{"compound": "lone aluminum adatom at a B step on Al(111) whose edge has germanium in every second site", "method": "transition-state theory on PBEsol with r²SCAN+rVV10's prefactor", "remark": "the same calculation in r2SCAN+rVV10 missed its lab check on barriers; the adatom is metastable, as it's lower once it enters or rearranges the surface; the added element's arrangement is assumed; only a scale, as the barrier is under 3 kT", "single-path rate of adatom descent at the step via the hopping mechanism at 250 °C [s⁻¹]": 2.2e+11, "single-path rate of adatom descent at the step via the hopping mechanism at 400 °C [s⁻¹]": 3.9e+11}
{"compound": "isolated Ti adatom at the B-type step (triangular microfacet) on Ir(111)", "method": "transition-state theory on RPBE with r²SCAN+rVV10's prefactor", "remark": "the same calculation in r2SCAN+rVV10 missed its lab check on barriers", "single-path rate of adatom descent at the step via the hopping mechanism at 25 °C [s⁻¹]": 200, "single-path rate of adatom descent at the step via the hopping mechanism at 100 °C [s⁻¹]": 23000, "single-path rate of adatom descent at the step via the hopping mechanism at 250 °C [s⁻¹]": 4.9e+06, "single-path rate of adatom descent at the step via the hopping mechanism at 400 °C [s⁻¹]": 9.7e+07}
{"compound": "isolated Mo adatom at the A-type step (square microfacet) of Pd(111)", "method": "transition-state theory on RPBE with PBEsol's prefactor", "remark": "the same calculation in r2SCAN+rVV10 missed its lab check on barriers; the adatom is metastable, as it's lower once it enters or rearranges the surface; functionals disagree on its spin; the slab's magnetism may be an artefact", "single-path rate of adatom descent at the step via the hopping mechanism at 25 °C [s⁻¹]": 0.00013, "single-path rate of adatom descent at the step via the hopping mechanism at 100 °C [s⁻¹]": 0.28, "single-path rate of adatom descent at the step via the hopping mechanism at 250 °C [s⁻¹]": 1700, "single-path rate of adatom descent at the step via the hopping mechanism at 400 °C [s⁻¹]": 210000}
{"compound": "single iron adatom at a close-packed step of V(110)", "method": "transition-state theory on r²SCAN+rVV10 with PBEsol's prefactor", "remark": "this method missed its lab check on barriers; the adatom is metastable, as it's lower once it enters or rearranges the surface; functionals disagree on its spin", "single-path rate of adatom descent at the step via the hopping mechanism at 25 °C [s⁻¹]": 8.4e-10, "single-path rate of adatom descent at the step via the hopping mechanism at 100 °C [s⁻¹]": 1.9e-05, "single-path rate of adatom descent at the step via the hopping mechanism at 250 °C [s⁻¹]": 1.8, "single-path rate of adatom descent at the step via the hopping mechanism at 400 °C [s⁻¹]": 1100}
{"compound": "single silver adatom at a close-packed step of Au(100)", "method": "transition-state theory on r²SCAN+rVV10", "remark": "this method missed its lab check on barriers", "single-path rate of adatom descent at the step via the hopping mechanism at 25 °C [s⁻¹]": 0.20, "single-path rate of adatom descent at the step via the hopping mechanism at 100 °C [s⁻¹]": 88, "single-path rate of adatom descent at the step via the hopping mechanism at 250 °C [s⁻¹]": 90000, "single-path rate of adatom descent at the step via the hopping mechanism at 400 °C [s⁻¹]": 4.2e+06}
{"compound": "isolated Zr adatom at the A-type step (square microfacet) of Rh(111)", "method": "transition-state theory on RPBE with PBEsol's prefactor", "remark": "the same calculation in r2SCAN+rVV10 missed its lab check on barriers", "single-path rate of adatom descent at the step via the hopping mechanism at 25 °C [s⁻¹]": 0.13, "single-path rate of adatom descent at the step via the hopping mechanism at 100 °C [s⁻¹]": 58, "single-path rate of adatom descent at the step via the hopping mechanism at 250 °C [s⁻¹]": 60000, "single-path rate of adatom descent at the step via the hopping mechanism at 400 °C [s⁻¹]": 2.8e+06}
{"compound": "isolated Sn adatom at the A-type step (square microfacet) of Re(0001)", "method": "transition-state theory on PBEsol with r²SCAN+rVV10's prefactor", "remark": "the same calculation in r2SCAN+rVV10 missed its lab check on barriers", "single-path rate of adatom descent at the step via the hopping mechanism at 25 °C [s⁻¹]": 1.9e+08, "single-path rate of adatom descent at the step via the hopping mechanism at 100 °C [s⁻¹]": 1.2e+09, "single-path rate of adatom descent at the step via the hopping mechanism at 250 °C [s⁻¹]": 9.1e+09, "single-path rate of adatom descent at the step via the hopping mechanism at 400 °C [s⁻¹]": 2.8e+10}
{"compound": "a single Cr adatom at a close-packed step of Pt(100)", "method": "transition-state theory on r²SCAN+rVV10", "remark": "this method missed its lab check on barriers", "single-path rate of adatom descent at the step via the hopping mechanism at 25 °C [s⁻¹]": 7.6e-05, "single-path rate of adatom descent at the step via the hopping mechanism at 100 °C [s⁻¹]": 0.18, "single-path rate of adatom descent at the step via the hopping mechanism at 250 °C [s⁻¹]": 1200, "single-path rate of adatom descent at the step via the hopping mechanism at 400 °C [s⁻¹]": 170000}
{"compound": "a single Zn adatom at a close-packed step of Mo(110)", "method": "transition-state theory on RPBE with r²SCAN+rVV10's prefactor", "remark": "the same calculation in r2SCAN+rVV10 missed its lab check on barriers", "single-path rate of adatom descent at the step via the hopping mechanism at 25 °C [s⁻¹]": 5.6e+06, "single-path rate of adatom descent at the step via the hopping mechanism at 100 °C [s⁻¹]": 7.7e+07, "single-path rate of adatom descent at the step via the hopping mechanism at 250 °C [s⁻¹]": 1.5e+09, "single-path rate of adatom descent at the step via the hopping mechanism at 400 °C [s⁻¹]": 8.2e+09}
{"compound": "isolated Mn adatom at the B-type step (triangular microfacet) on Mg(0001)", "method": "transition-state theory on RPBE with r²SCAN+rVV10's prefactor", "remark": "the same calculation in r2SCAN+rVV10 missed its lab check on barriers; only a scale, as the barrier is under 3 kT", "single-path rate of adatom descent at the step via the hopping mechanism at 400 °C [s⁻¹]": 6e+10}
{"compound": "a single Au adatom at a B step (with a triangular microfacet) of Ti(0001)", "method": "transition-state theory on PBEsol", "remark": "the same calculation in r2SCAN+rVV10 missed its lab check on barriers", "single-path rate of adatom descent at the step via the hopping mechanism at 25 °C [s⁻¹]": 0.031, "single-path rate of adatom descent at the step via the hopping mechanism at 100 °C [s⁻¹]": 18, "single-path rate of adatom descent at the step via the hopping mechanism at 250 °C [s⁻¹]": 24000, "single-path rate of adatom descent at the step via the hopping mechanism at 400 °C [s⁻¹]": 1.3e+06}